Sr3MgRh3 (#63) was studied in r²SCAN, where its states at the Fermi level equals 0.39 per eV per atom.